DFT results

Crystal	System	Functional	Remark	log10(k_des/s⁻¹) at 200 °C	log10(k_des/s⁻¹) at 300 °C	log10(k_des/s⁻¹) at 400 °C
ZnCl2 adsorbed on Ru(0001)	-	detailed balance with unit sticking on optB88-vdW//rev-vdW-DF2	the same calculation in rev-vdW-DF2 missed its lab check on binding energies; some starts fell apart, so it may be short-lived	-5.2	-1.7	0.7
SiI4 adsorbed on Si-terminated ZrSi2(021) (axes c < a < b)	-	detailed balance with unit sticking on r2SCAN+rVV10//rev-vdW-DF2	the same calculation in rev-vdW-DF2 missed its lab check on binding energies; some starts fell apart, so it may be short-lived	1.7	4.3	6.1
MoOCl4(ads) on hex. MoSi2(10-11) (Si-term.)	-	detailed balance with unit sticking on rev-vdW-DF2	this method missed its lab check on binding energies	-15.6	-9.7	-5.6
NHNH_ads on molybdenum (110)	-	detailed balance with unit sticking on RPBE//rev-vdW-DF2	the same calculation in rev-vdW-DF2 missed its lab check on binding energies	-11.4	-6.4	-2.9
BCl3_ads on tungsten (110)	-	detailed balance with unit sticking on optB88-vdW//rev-vdW-DF2	the same calculation in rev-vdW-DF2 missed its lab check on binding energies	-4.1	-0.5	2.0
CH3Br on Si-terminated Mo3Si(110)	-	detailed balance with unit sticking on rev-vdW-DF2	this method missed its lab check on binding energies	9.5	10.4	11.0
TiBr4 adspecies on the Si termination of C54 TiSi2(111)	-	detailed balance with unit sticking on r2SCAN+rVV10//rev-vdW-DF2	the same calculation in rev-vdW-DF2 missed its lab check on binding energies; some starts fell apart, so it may be short-lived	7.2	8.9	10.0
NiF2 on the mixed nickel/silicon-terminated NiSi (111) surface	-	detailed balance with unit sticking on rev-vdW-DF2	this method missed its lab check on binding energies; some starts fell apart, so it may be short-lived	-29.2	-21.1	-15.5
SiCl2I2 on Ni-terminated δ-Ni2Si(100), axes b < a < c	-	detailed balance with unit sticking on optB88-vdW//rev-vdW-DF2	the same calculation in rev-vdW-DF2 missed its lab check on binding energies; some starts fell apart, so it may be short-lived	-0.2	2.8	4.9
SiCl(CH3)3_ads on iridium (111)	-	detailed balance with unit sticking on r2SCAN+rVV10//rev-vdW-DF2	the same calculation in rev-vdW-DF2 missed its lab check on binding energies	7.7	9.1	10.0
Rh(hfac)(CO)2 adsorbed on Rh(111)	hfac: hexafluoroacetylacetonate	detailed balance with unit sticking on r2SCAN+rVV10//rev-vdW-DF2	the same calculation in rev-vdW-DF2 missed its lab check on binding energies; the slab's lower magnetic state isn't used	-25.9	-17.9	-12.4
PH3 adsorbed on Co/Si-terminated CoSi2(110)	-	detailed balance with unit sticking on rev-vdW-DF2	this method missed its lab check on binding energies	2.1	4.5	6.1
F adatom on Al/Co-terminated CoAl(110)	-	detailed balance with unit sticking on rev-vdW-DF2	this method missed its lab check on binding energies	-35.7	-26.9	-20.8